Simulation summary

| Compound | Case | Method | Remark | Result |
|---|---|---|---|---|
| a-Ga-Zn-O (cation ratio Ga:Zn = 2:1) | O atom (bonded to 1 Ga and 3 Zn; to 1 Ga and 2 Zn without the defect; 3.97 Å from the defect) at interstitial H (charge +1; as a hydroxyl; nearest metals Ga at 2.3 Å, Ga at 2.6 Å, Ga at 2.7 Å, Ga at 3.1 Å and Ga at 3.3 Å) | r²SCAN | not checked against measurements; a learned potential made the glass; includes a lasting rearrangement of the glass; without the cell's charged background, about 0.2 eV higher per unit of positive charge; with the core hole its sign may differ | initial-state O 1s binding energy relative to the average for oxygen in the defect-free film 0.09 eV; initial-state O 1s core-level binding energy shift relative to the same atom in the defect-free structure 0.62 eV |
| ZnO (zinc oxide) | substitutional rhenium impurity at the zinc site (ReZn), charge +2, spin 3/2, about Cs symmetry, nucleus: Zn with 4 O at 1.96 to 2.07 Å, 3.47 Å from the atom with the most spin, mean of 2 alike | r2SCAN on HSE06 geometries | - | zinc-67 nuclear quadrupole coupling constant (NQCC) 11.5 MHz; N↑ − N↓ in the atom's Voronoi cell 0.009 electrons |